{"formula": "ordered InP0.5Sb0.5", "sg": "R3m", "xc": "DFT-PBEsol", "density of states within about 0.4 eV of the Fermi energy [states/eV per atom]": 0.065}